With r²SCAN+rVV10, we obtain for amorphous germanium-antimony-selenium (31 at.% Ge, 14 at.% Sb and 55 at.% Se) (remark: a learned potential made the glass) a harmonic heat capacity (500 K) of 0.295 J/(g K) and a harmonic heat capacity (600 K) of 0.297 J/(g K).
With r²SCAN+rVV10, we obtain for a-HZO (Hf:Zr = 93:7) (remark: a learned potential made the glass) a harmonic heat capacity (100 K) of 0.117 J/(g K), a harmonic heat capacity (150 K) of 0.174 J/(g K), a harmonic heat capacity (200 K) of 0.219 J/(g K), a harmonic heat capacity (250 K) of 0.252 J/(g K), a harmonic heat capacity (300 K) of 0.277 J/(g K) and a harmonic heat capacity (400 K) of 0.309 J/(g K).
With r²SCAN+rVV10, we obtain for a-Si32.3Mg6.2O43.1N18.5 (remark: a learned potential made the glass) a harmonic heat capacity (100 K) of 0.228 J/(g K), a harmonic heat capacity (150 K) of 0.387 J/(g K), a harmonic heat capacity (200 K) of 0.524 J/(g K), a harmonic heat capacity (250 K) of 0.640 J/(g K), a harmonic heat capacity (300 K) of 0.738 J/(g K) and a harmonic heat capacity (400 K) of 0.883 J/(g K).
Calculations on amorphous Mg-doped In2O3 (9 cation % Mg) with r²SCAN+rVV10 (remark: a learned potential made the glass) yield a harmonic heat capacity (500 K) of 0.430 J/(g K) and a harmonic heat capacity (600 K) of 0.442 J/(g K).